First-principles data

compound  space group  theory  formation energy [eV per atom]
GeNiPd  P4/nmm  r2SCAN+rVV10  -0.46